Calculated properties

crystal & symmetry & system & method & result \\
\hline
TiGeO4 & Cmmm, No. 65 & - & HSE06 & computed band-gap energy 3.0 eV \\
2H-MoS2 & P63/mmc, No. 194 & - & evGW0 & computed band-gap energy 1.4 eV \\
Te2O5 & P21 & - & r2SCAN & high-frequency dielectric constant ε∞ (r2SCAN) 4.34 \\
ScZr3O & Pm-3m & (100) surface & the study of adsorption in BEEF-vdW (on RPBE's structures) & BEEF-vdW ensemble uncertainty in the H adsorption energy 0.11 eV \\
RbAlSiO4 & Pna21 & - & r2SCAN & high-frequency dielectric constant ε∞ (r2SCAN) 2.39 \\
Ag2GeTe2Se & Cmc21, No. 36 & - & HSE06 with spin-orbit coupling where it matters, at 300 K & hole density-of-states effective mass (HSE06) 2.14 mₑ \\
Na2Y2(PO4)2(SO4) & Cc, No. 9 & - & r2SCAN & computed band-gap energy 5.6 eV \\
Al7BN8(001) surface & Cm, No. 8 & - & r2SCAN & surface formation energy 2.0 J/m2 \\